Si(001) with an overlayer of Si4O5N2, O atom (bonded to 2 Si at 1.68 Å with an angle of 145°; 3.7 Å from the defect's centre; 2.7 Å into the amorphous Si4O5N2 from the other interface) at interstitial H (charge +1; 4.9 Å into the amorphous Si4O5N2 from the interface) in a stack
functional: hybrid DFT (HSE06)
remark: one small model of the interface
q_O (IAO, ground state): -0.90 e

GaAs (#216), ordered alloy with manganese at a site fraction x = 1/8 on the gallium sublattice, neutral Ga7MnAs8 cell of symmetry F-43m, in shear on (111) along [11-2], other stresses relaxed
functional: DFT (r2SCAN)
volume strain εV under 1.4% applied shear strain: 0.0 %
volume strain εV under 3.5% applied shear strain: 0.0 %
volume strain εV under 7% applied shear strain: -0.1 %
volume strain εV under 10.5% applied shear strain: -0.3 %
volume strain εV under 14% applied shear strain: -0.5 %
volume strain εV under 17.5% applied shear strain: -0.8 %

amorphous In2O3 (a-In2O3), In atom (bonded to 6 O; 3.86 Å from the defect) at interstitial H (charge -1; as H on metal; nearest metals In at 1.7 Å, In at 3.1 Å, In at 3.1 Å, In at 3.2 Å and In at 3.5 Å)
functional: LAK on r2SCAN geometries
remark: such values missed their lab check, which had only other elements; a learned potential made the glass; usually not the lowest form at this charge; includes a lasting rearrangement of the glass
QCC C_Q for In-115: -146 MHz

TiN (#225), ordered alloy with aluminum at a site fraction x = 1/8 on the titanium sublattice, neutral Ti7AlN8 cell of symmetry Fm-3m, in tension along [100], other stresses relaxed
functional: DFT (r2SCAN)
transverse strain perpendicular to the loading direction and to [010] at 15% tensile strain: -2.2 %
transverse strain perpendicular to the loading direction and to [010] at 17.5% tensile strain: -2.5 %
transverse strain perpendicular to the loading direction and to [010] at 20% tensile strain: -2.7 %

amorphous oxide with a metal composition of In:Ga:Zn = 2:1:2, O atom (bonded to 2 In and 2 Zn; 2.92 Å from the defect) at interstitial H (charge +1; as a hydroxyl; nearest metals Zn at 2.4 Å, Zn at 2.5 Å, Zn at 2.5 Å, In at 2.6 Å and In at 3.0 Å)
functional: DFT (r2SCAN)
remark: not checked against measurements; a learned potential made the glass; includes a lasting rearrangement of the glass; without the cell's charged background, about 0.2 eV higher per unit of positive charge; with the core hole its sign may differ
ΔEB(O 1s, initial state) with respect to the pristine-film O average: -0.19 eV
O 1s BE shift (initial state only, same atom, defective minus pristine): -0.03 eV

F diffusion along the Σ3 (112)[1-10] symmetric tilt grain boundary in fcc Rh
functional: RPBE
remark: the same calculation in r2SCAN missed its lab check
E_segr vs the solute in its ground-state site in bulk Rh (<0 = bound): -0.95 eV

pristine (-111) facet of m-ZrO2, surface O atom (bonded to 3 Zr, and to Si of the adsorbate; 0.4 Å below the adsorbate-free surface's top heavy atom) beside intact adsorbed Si(OEt)4, coverage 0.75 per nm²
functional: PBEsol ΔSCF on r2SCAN+rVV10 geometries
remark: its lab check passed, but had no case like this
O 1s binding energy (referenced to the vacuum level of the adsorbate-free surface, calibrated to one measured line): 536.07 eV
ΔBE(O 1s) vs. the substrate peak: 0.73 eV

gaseous CoO(OH), name: hydroxooxocobalt
functional: binary-encounter-Bethe (BEB) theory on G0W0 levels//ωB97X-D3(BJ)
remark: not checked against measurements
maximum of the total ionization cross section σ_ion(E) for electron collisions: 7.24 Å²
electron energy at the ionization cross section maximum: 104 eV